Calculated properties

[r2SCAN] In5Ga2Sn5 in C2/m: ρλ figure of merit along the worst transport axis = 12.6 ×10⁻¹⁶ Ω m²
[r2SCAN] PdFe2P in Cmcm: ρλ figure of merit along the worst transport axis = 45.0 ×10⁻¹⁶ Ω m²